Calculated properties

1. orthorhombic Be$_{7}$TaO$_{9}$F (P222$_{1}$): r2SCAN net magnetic moment 0.00 μB per atom
2. monoclinic TbScTa$_{2}$O$_{8}$ (P2): r2SCAN formation energy -3.50 eV per atom
3. Tl4GeO4 (P-421c): r2SCAN volume 20.9 Å³ per atom
4. Ca2NiN2 (I4/mmm): r2SCAN+rVV10 formation energy -0.89 eV per atom
5. monoclinic Cs$_{2}$Ag$_{3}$I$_{7}$ (Pm): r2SCAN+rVV10 volume 40.5 Å³ per atom
6. orthorhombic Zr$_{2}$HCl$_{6}$ (Amm2): r2SCAN ratio of the highest to the middle plasma frequency in r2SCAN 11.3
7. CaSnP2Se6 (Pc): r2SCAN formation energy -0.67 eV per atom
8. monoclinic sodium hexafluoroscandate: r2SCAN electronic permittivity 1.98, lowest optical vibration 26 cm⁻¹, highest vibration at Γ, with the longitudinal shift 590 cm⁻¹